Within CCSD(T)//ωB97X-D3(BJ), electron-impact ion-pair formation from gas-phase MoFCl$_{5}$ giving MoCl$_{5}$⁺ and F⁻ (remark: not checked against measurements; some of this molecule's thresholds have a large triples correction) is found to have a thermochemical threshold energy at 0 K of 8.62 eV.
the gas-phase dissociative electron attachment e⁻ + SbCl3(NMe3) → SbCl2(NMe3)⁻ + Cl was studied in r2SCAN-D4//ωB97X-D3(BJ) (remark: not checked against measurements), where its thermochemical threshold energy at 0 K equals 1.99 eV.